DFT results

Task: estimate the optB88-vdW//rev-vdW-DF2 result for the reaction Ru(tmm)* + O* → Ru* + CH2C(CH2)CH2O* on Ru(10-15) (tmm: trimethylenemethane) (remark: the same calculation in rev-vdW-DF2 missed its lab check; only an estimate, as no saddle converged).
Answer: E$_a$ relative to separately adsorbed reactants 2.26 eV

Q: What does RPBE//rev-vdW-DF2 give for adsorbed HI + adsorbed Cl → adsorbed HCl + adsorbed I over Mo(110)?
A: The E$_a$ relative to separately adsorbed reactants is 0.24 eV.